First-principles data

[DFT (r2SCAN)] K1 P2 S6 Sm1 (P21): electron density-of-states effective mass = 2.8 m0, N_c at 300 K = 1.2e+20 cm⁻³, energy difference between the first and second conduction bands = 0.39 eV, effective mass of holes = 2.6 m0, valence-band density-of-states effective mass = 4.8 m0, effective valence band density of states (300 K) = 2.6e+20 cm⁻³
[r²SCAN+rVV10] C2H2Cu3I2N3 (P2/c): electron density-of-states effective mass = 3.3 m0, N_c at 300 K = 1.5e+20 cm⁻³, energy difference between the first and second conduction bands = 0.00 eV, effective mass of holes = 1.4 m0, valence-band density-of-states effective mass = 4.4 m0, effective valence band density of states (300 K) = 2.3e+20 cm⁻³
[DFT (r2SCAN)] Li2AgPdF6 (P1): electron density-of-states effective mass = 5.2 m0, N_c at 300 K = 3e+20 cm⁻³, ΔE to next CB (same spin) = 0.16 eV, effective mass of holes = 4.5 m0, valence-band density-of-states effective mass = 4.6 m0, effective valence band density of states (300 K) = 2.5e+20 cm⁻³
[r²SCAN+rVV10] Ba1 Cd1 F1 Sb1 (P4/nmm): electron density-of-states effective mass = 0.35 m0, N_c at 300 K = 5.3e+18 cm⁻³, energy difference between the first and second conduction bands = 1.16 eV, effective mass of holes = 0.47 m0, valence-band density-of-states effective mass = 2.4 m0, effective valence band density of states (300 K) = 9.3e+19 cm⁻³
[r²SCAN+U+rVV10] Cl2 F2 Fe1 (Cmmm): electron density-of-states effective mass = 7.4 m0, N_c at 300 K = 5.1e+20 cm⁻³, ΔE to next CB (same spin) = 0.13 eV, effective mass of holes = 0.44 m0, valence-band density-of-states effective mass = 6.4 m0, effective valence band density of states (300 K) = 4e+20 cm⁻³
[DFT (r2SCAN)] N1 S3 Tb3 (Pnma): electron density-of-states effective mass = 0.63 m0, N_c at 300 K = 1.3e+19 cm⁻³, energy difference between the first and second conduction bands = 0.29 eV, effective mass of holes = 1.4 m0, valence-band density-of-states effective mass = 1.7 m0, effective valence band density of states (300 K) = 5.7e+19 cm⁻³
[DFT (r2SCAN)] Cu1 Na1 Nd2 S4 (Cmcm): electron density-of-states effective mass = 1.0 m0, N_c at 300 K = 2.6e+19 cm⁻³, energy difference between the first and second conduction bands = 0.00 eV, effective mass of holes = 1.1 m0, valence-band density-of-states effective mass = 1.8 m0, effective valence band density of states (300 K) = 6.2e+19 cm⁻³
[DFT (r2SCAN)] Ba2 O6 Pu1 Sc1 (P-1): electron density-of-states effective mass = 30 m0, N_c at 300 K = 4.1e+21 cm⁻³, ΔE to next CB (same spin) = 0.40 eV, effective mass of holes = 3.8 m0, valence-band density-of-states effective mass = 5.1 m0, effective valence band density of states (300 K) = 2.9e+20 cm⁻³